First-principles data

We ran r2SCAN+rVV10 on a V atom (in Cl2OV; bonded to O and 2 Cl, and to 3 O of the surface) of the adsorbed product of the step O-H* + VOCl3 → O-VOCl2* + HCl on α-Al2O3 (0001) (hydroxylated, bridging OH: 15.3 nm⁻²) (adsorption density 0.73 nm⁻²) (remark: the product may have lower forms) and found that its bond length V-O is 1.58 Å, its shortest bond length V-Cl is 2.24 Å, its longest bond length V-Cl is 2.29 Å, its shortest bond length V-O (to the surface) is 1.79 Å, its longest bond length V-O (to the surface) is 2.31 Å and its height above the adsorbate-free surface's top heavy atom is 1.5 Å.